Simulation summary

ZnCo₂C (R-3m) by r²SCAN → reflectance (450 nm) 45 %, reflectance (550 nm) 47 %, reflectance (633 nm) 50 %, reflectance (650 nm) 49 %
Sn₄Al₂Ba₃ (C2/m) by r²SCAN → reflectance (450 nm) 54 %, reflectance (550 nm) 51 %, reflectance (633 nm) 49 %, reflectance (650 nm) 48 %
Pd12PtSb3 (P4/mmm) by r²SCAN → reflectance (450 nm) 63 %, reflectance (550 nm) 67 %, reflectance (633 nm) 63 %, reflectance (650 nm) 62 %
PtLaSb (P6₃/mmc) by r²SCAN+rVV10 → reflectance (450 nm) 43 %, reflectance (550 nm) 41 %, reflectance (633 nm) 49 %, reflectance (650 nm) 50 %